Compound  Symmetry  System  Functional  Remark  Surface energy σ [J m-2]
InGa4As3Sb2  R3m, rhombohedral  (11-20) surface, 4.2 Å film  HSE06  doubtful: it includes the strain energy of another functional's geometry  0.42
Ti5MoMn6  Immm, orthorhombic  (001) surface, 12.5 Å film  PET-OMat-S (machine-learned potential)  -  2.24
Ti3Zn2O  P4132, cubic  (001) surface, 10.1 Å film  HISS  doubtful: it includes the strain energy of another functional's geometry  2.02
NiAs-type cobalt monosulfide  P63/mmc, hexagonal  (10-10) surface, 5.7 Å film  HSE06  doubtful: it includes the strain energy of another functional's geometry  0.71
Pb3SeTe2  Pmmn, orthorhombic  (010) surface, 12.7 Å film  HSE06  -  0.12
ScZnIn  P63mc, hexagonal  (11-20) surface, 8.9 Å film  BEEF-vdW  doubtful: it includes the strain energy of another functional's geometry  1.12
MoSi2-type Au2Al  -  (101) surface, 15.6 Å film  PBEsol  -  1.38
ZnInF6  R-3  (11-20) surface, 7.9 Å film  HSE06  doubtful: it includes the strain energy of another functional's geometry  0.36
In4AlSb5  I-4m2  (100) surface, 9.1 Å film  BEEF-vdW  doubtful: it includes the strain energy of another functional's geometry  0.40
CaRh2Al2  P4/mbm, tetragonal  (100) surface, 3.7 Å film  BEEF-vdW  -  1.82
CoPdAu2Sn4  C2/m, monoclinic  (010) surface, 4.1 Å film  MACE-MPA-0 (machine-learned potential)  -  0.68
Zr4Ta2C5  C2/m  (110) surface, 9.3 Å film  r2SCAN  -  2.77
MgAg3ZnGa  P21/m, monoclinic  (100) surface, 22.2 Å film  PBEsol  -  1.08
TaAu5  Amm2  (010) surface, 4.2 Å film  LDA  doubtful: it includes the strain energy of another functional's geometry  2.00
Ag5Ga4  I4/mmm  (100) surface, 9.9 Å film  r2SCAN  -  0.75
Pd5Au2Te  I4/mmm  (100) surface, 10.2 Å film  r2SCAN  -  1.19
ScRuIn  I4mm, tetragonal  (110) surface, 7.1 Å film  vdW-DF3-opt1  doubtful: it includes the strain energy of another functional's geometry  1.64
MnPd3Al4  P4/mmm, tetragonal  (110) surface, 8.4 Å film  r2SCAN  -  1.39
YAgSe2  P212121, orthorhombic  (001) surface, 20.4 Å film  HSE06  -  0.45
Fr2Pd3Te4  Fmmm, orthorhombic  (110) surface, 8.9 Å film  r2SCAN  -  0.56
CaLa2Pd2  P4/mbm  (100) surface, 11.9 Å film  HISS  doubtful: it includes the strain energy of another functional's geometry  0.86
MnAsSe  P21/c, monoclinic  (001) surface, 5.3 Å film  PBEsol  -  0.66
Ag5Zn2Ga4  C2/m  (110) surface, 9.0 Å film  PBEsol  -  0.76
La4YSn3  I4/mcm, tetragonal  (100) surface, 12.4 Å film  WC  doubtful: it includes the strain energy of another functional's geometry  1.08